Ca₃MnN₄ (space group Pmn2₁, no. 31) / PBEsol+DMFT / largest long-lived d-shell local moment in the paramagnetic state 0.916 μ_B / maximum short-time (τ = 0) d-shell moment 1.954 μ_B
Ba₃Cu₂Fe₂O₅Se₂ (space group Fmmm, no. 69), zinc atom occupying a copper lattice site (ZnCu), 1 of 4 replaced / PBEsol+DMFT (remark: not the ground state) / largest long-lived d-shell local moment in the paramagnetic state 4.700 μ_B / maximum short-time (τ = 0) d-shell moment 4.728 μ_B
(001) OTi₂Zn surface (space group Cmcm, no. 63), film thickness 4.1 Å / PBEsol+DMFT / largest long-lived d-shell local moment in the paramagnetic state 0.401 μ_B / maximum short-time (τ = 0) d-shell moment 1.679 μ_B / quasi-particle mass in units of the bare band mass 1.362
La₂Mn₃P₄Rh (space group P-4m2, no. 115) / PBEsol+DMFT / largest long-lived d-shell local moment in the paramagnetic state 0.600 μ_B / maximum short-time (τ = 0) d-shell moment 1.990 μ_B